First-principles data

crystal & symmetry & case & method & calculated min. direct gap [eV] \\
\hline
Sc₂S₂Se & Immm & +2% uniaxial deformation along [001], cell otherwise fixed & DFT-HSE06 & 2.663 \\